Simulation summary

Formula & Space group & System & Theory & Remark & Valence band maximum below the vacuum level [eV] \\
\hline
InGaAs$_{2}$ & P3m1, #156 & (11$\bar{2}$0)-oriented surface, 6.2 Å slab & PBEsol & - & 5.25 \\
GaPO4 & I-4 & (100) surface, 4.9 Å film & HSE06@PBE & - & 9.57 \\
MoSeTe & P-3m1 & sheet, 3 layers & LDA & doubtful & 4.48 \\
MgPb3O4 & I4mm & sheet, 2 layers & LDA & doubtful & 4.72 \\